Cs2N2F in C2/m by LDA (remark: doubtful: it includes the strain energy of another functional's geometry) → ΔEf -1.3 eV per atom